* ordered Ge₀.₂₅Si₀.₇₅ (P4̄m2, No. 115), Au substitutional on Si (Au_Si), ordered alloy, host site 2g (neighbors: 2 × Si, 2 × Ge, ⟨d⟩ = 2.38 Å): hybrid DFT (HSE06) (remark: this method missed its lab check) most positive thermodynamically stable charge state 1 e, lowest charge state that is stable -1 e
* 3C-carborundum, Sr substitutional on Si (Sr_Si): hybrid DFT (HSE06) most positive thermodynamically stable charge state 2 e
* carbon (Fd3̄m, No. 227), Ca at a substitutional site (Ca_C): hybrid DFT (HSE06) most positive thermodynamically stable charge state 2 e, lowest charge state that is stable -2 e
* alpha-trisilicon tetranitride, Pd in an interstitial position (Pdᵢ): hybrid DFT (HSE06) (remark: a lower state may be missing; a charge may not be stable; a further charge may be stable; this method missed its lab check) most positive thermodynamically stable charge state 2 e
* B-Ta2O5 (C2/c), F on O's site, on the 8f site with 2 Ta neighbours at a mean 1.92 Å: hybrid DFT (HSE06) (remark: a further charge may be stable; this method missed its lab check) most positive thermodynamically stable charge state 1 e, lowest charge state that is stable 0.00 e
* tungstic oxide (P2₁/c, No. 14), B in an interstitial position (Bᵢ): DD-RSH-CAM (remark: a lower state may be missing; a further charge may be stable; this method missed its lab check) most positive thermodynamically stable charge state 3 e, lowest charge state that is stable 0.00 e
* indium monoarsenide, Ti substitutional on In (Ti_In): hybrid DFT (HSE06) (remark: this method missed its lab check) most positive thermodynamically stable charge state 1 e, lowest charge state that is stable 0.00 e
* tetragonal perovskite barium titanium oxide, Fe substitutional on Ba (Fe_Ba): r2SCAN with HSE06 band edges (remark: the perfect host is probably unstable at 0 K; this method missed its lab check) most positive thermodynamically stable charge state 2 e, lowest charge state that is stable 0.00 e
* zinc-blende GaAs (F-43m), interstitial Ni: DD-RSH-CAM (remark: a lower state may be missing; a further charge may be stable; this method missed its lab check) most positive thermodynamically stable charge state 2 e, lowest charge state that is stable 0.00 e
* ordered inverse spinel dizinc stannate (P4₁22, No. 91), Sb substitutional on Zn (Sb_Zn), 4c Wyckoff site, 4 O neighbors, mean distance 1.99 Å: DD-RSH-CAM (remark: a further charge may be stable) most positive thermodynamically stable charge state 3 e, lowest charge state that is stable 0.00 e
* 2H-molybdenum(IV) telluride (P6₃/mmc, No. 194), Si substitutional on Mo (Si_Mo): r2SCAN+rVV10 with HSE06 band edges (remark: a charge may not be stable) most positive thermodynamically stable charge state 2 e, lowest charge state that is stable -2 e
* indium monoantimonide, C substitutional on In (C_In): DD-RSH-CAM (remark: a lower state may be missing; this method missed its lab check) most positive thermodynamically stable charge state 1 e, lowest charge state that is stable 0.00 e